Calculated properties

Compound  Symmetry  Method  Remark  Result
MgLiRbCl4  I4mm  PBEsol  without LO-TO splitting  maximum zone-center phonon frequency (no LO-TO splitting) 410 cm⁻¹
Al2ZrSi  I-4m2  r2SCAN  -  300 K lattice-scattering resistivity in the basal plane 27.78 uOhm cm; c-axis resistivity due to electron-phonon scattering at 300 K 60.79 uOhm cm; EPC constant λ 0.247; electron mean free path (EMFP) at 300 K 12.58 nm